Simulation summary

IrPt2Zn6 (C2/m); DFT (r2SCAN) (remark: metallic, and in good metals electrons carry most of the heat); K/G 2.66; longitudinal speed of sound 4.19 km s⁻¹; sound velocity vT (shear mode) 2.10 km s⁻¹; average sound velocity 2.35 km s⁻¹; Debye temperature TD 290 K; κph,min 0.80 W/m-K
Ca2Cu4Ga3Si (P-4m2); DFT (r2SCAN) (remark: metallic, and in good metals electrons carry most of the heat); K/G 2.53; longitudinal speed of sound 4.76 km s⁻¹; sound velocity vT (shear mode) 2.42 km s⁻¹; average sound velocity 2.72 km s⁻¹; Debye temperature TD 314 K; κph,min 0.81 W/m-K
BaPdBi (P-6m2); r2SCAN+rVV10 (remark: metallic, and in good metals electrons carry most of the heat); K/G 2.95; longitudinal speed of sound 3.03 km s⁻¹; sound velocity vT (shear mode) 1.47 km s⁻¹; average sound velocity 1.65 km s⁻¹; Debye temperature TD 156 K; κph,min 0.34 W/m-K
Sc4AuAlC2 (P-6m2); DFT (r2SCAN) (remark: metallic, and in good metals electrons carry most of the heat); K/G 1.96; longitudinal speed of sound 5.70 km s⁻¹; sound velocity vT (shear mode) 3.14 km s⁻¹; average sound velocity 3.50 km s⁻¹; Debye temperature TD 404 K; κph,min 1.0 W/m-K
YMnAlO5 (Pbam); r2SCAN+U; K/G 1.82; longitudinal speed of sound 8.29 km s⁻¹; sound velocity vT (shear mode) 4.67 km s⁻¹; average sound velocity 5.20 km s⁻¹; Debye temperature TD 706 K; κph,min 2.0 W/m-K
Y6AlSb2 (P-62m); r2SCAN+rVV10 (remark: metallic, and in good metals electrons carry most of the heat); K/G 1.75; longitudinal speed of sound 4.60 km s⁻¹; sound velocity vT (shear mode) 2.62 km s⁻¹; average sound velocity 2.92 km s⁻¹; Debye temperature TD 285 K; κph,min 0.59 W/m-K
Fe2Co2Al7 (C2/m); DFT (r2SCAN) (remark: metallic, and in good metals electrons carry most of the heat); K/G 1.51; longitudinal speed of sound 7.36 km s⁻¹; sound velocity vT (shear mode) 4.36 km s⁻¹; average sound velocity 4.83 km s⁻¹; Debye temperature TD 608 K; κph,min 1.6 W/m-K
C14H28N2O12Zn (P-1); r2SCAN+rVV10; K/G 2.31; longitudinal speed of sound 4.55 km s⁻¹; sound velocity vT (shear mode) 2.38 km s⁻¹; average sound velocity 2.66 km s⁻¹; Debye temperature TD 391 K; κph,min 1.3 W/m-K